Calculated properties

We ran PBE0-D3(BJ)//ωB97X-D3(BJ) on gaseous Zr(OtBu)⁻ (triplet, anion of: (tert-butoxo)zirconium) (remark: the singlet is spin-contaminated, so the true gap is probably about twice this) and found that its electronic energy of the singlet relative to the triplet is 0.26 eV.
When an uncharged 180° domain wall in an NbOI2-type monolayer of NbOI2 (started within a pair of chains, two walls per 4 cells) is calculated with DFT (PBEsol) (remark: not checked against measurements; the wall may be at a saddle, and functionals differ widely), the wall energy (negative if stripes are preferred) is 0.05 meV/Å, the wall width (from the steepest gradient between rows) is 3.5 Å and the peak polar displacement between the walls as a share of the uniform layer's is 0.97.
We ran LAK ΔSCF on r2SCAN geometries on a Ga atom (neighbours O at 1.82, 1.84, 1.86 and 1.92 Å; nearest metal Ga at 2.82 Å) in amorphous InGaZnO4 (undefected host, quenched structure no. 3) (remark: not checked against measurements; a learned potential made the glass) and found that its core-level Ga 2p binding-energy shift (relative to its element's mean in the defect-free film) is -0.28 eV.
When a N_O center in baddeleyite-type HfO2 (O site with Hf coordination number 3 and average bond distance 2.08 Å, supercell moment 1 μB for charge +4, 0 μB for charge +3, metastable atomic arrangement for charge +3) is calculated with DD-r2SCAN (remark: it has rearranged away from the named sites; one charge is never the lowest (negative U); such values missed their lab check), the vertical emission energy if radiative (electron capture at charge +4) is 2.62 eV and the vertical photoionization energy (electron release from charge +3) is 6.32 eV.
When one impact of a neutral 25 eV Cl atom on bare Si(100), with buckled dimers (p(2×2)) (incident along the normal, aimed at a point 0.1 Å from the highest Si atom, on a line that passes 0.10 Å from Si at the top and 1.82 Å from Si 1.4 Å below the top, slab at 0 K) is calculated with r2SCAN molecular dynamics (remark: one trajectory, not a mean), the kinetic energy of the atoms that stay (at the run's end, after 403 fs) is 7.35 eV, the gain in potential energy (at the run's end, after 403 fs) is 10.13 eV and the energy carried off by the damping that stands for the surrounding solid (at the run's end, after 403 fs) is 7.31 eV.
We ran transition-state theory on r2SCAN+rVV10 on MoO2Cl2 adsorbed on OH-terminated wurtzite ZnO(0001) with a bridging hydroxyl density of 5.6 nm⁻² (1.08 nm² periodic slab, gas held at 10 Pa) (remark: not checked against measurements; includes a rearrangement of the surface; the polar slab has an unscreened field) and found that its log10 of the equilibrium fractional coverage by the intact molecule, ignoring reactions (250 °C) is 0.0.
We ran HSE06+D3(BJ)//r2SCAN+rVV10 on cluster of 4 Au atoms on freestanding single-layer MoS2 with one S vacancy per 16 top-layer S sites (lowest-energy geometry found, no chemical reaction with the support) (remark: the same calculation in r2SCAN+rVV10 missed its lab check) and found that its binding energy per atom against free atoms (positive if bound) is 2.58 eV.
When the gas-phase protolysis Rh(cod)Cp + HCOOH → Rh(HCOO)(cod) + CpH (cod: 1,5-cyclooctadiene) is calculated with ωB97X-D3(BJ), the Rh-C distance (reacting bond in the first reactant) is 2.22 Å, the Rh-C Mayer bond order (reacting bond in the first reactant) is 1.81, the Hirshfeld charge on the Rh in the first reactant is 0.35 e, the H-O distance (reacting bond in the second reactant) is 0.97 Å and the H-O Mayer bond order (reacting bond in the second reactant) is 0.95.
When AlN (wurtzite), Sr content 8.33% and Ti content 8.33% of cation sites (0 GPa, Al40Sr4Ti4N48 quasirandom supercell, single configuration) is calculated with DFT-LDA, the longitudinal sound speed along c at open circuit is 9.31 km/s.
When a C atom (in a molecule with no bond to the surface; bonded to 2 C and F; one of 2 alike) of intact adsorbed hexafluorobutadiene on SiO2 (amorphous, 4.1 surface OH per nm²) (at a coverage of 0.69/nm²) is calculated with r2SCAN+rVV10 (remark: one small patch, and a learned potential made the glass; the surface is metastable, as it has a lower form), the shortest bond length C-C is 1.33 Å, the longest bond length C-C is 1.43 Å, the bond length C-F is 1.36 Å and the height above the adsorbate-free surface's top heavy atom is -0.6 Å.
We ran r2SCAN+rVV10//rev-vdW-DF2 on the reaction Ti(CH3CH(CH3)O)(CH3C(CH3)O)* → Ti(CH3CH(CH3)O)* + CH3C(CH3)O* on Si-terminated C49-TiSi2(021) (axes a < c < b) (remark: the same calculation in rev-vdW-DF2 missed its lab check; the surface itself rearranges) and found that its activation barrier from the adsorbed reactant is 1.20 eV.
When an excess Li atom in non-crystalline Sc2O3 (net charge +1, Fermi energy at midgap, cell average over ground-state sites) is calculated with PBEsol on r2SCAN geometries (remark: not checked against measurements; a learned potential made the glass), the solution energy (against bulk Li) is -1.93 eV and the solution energy (against a free Li atom) is -3.61 eV.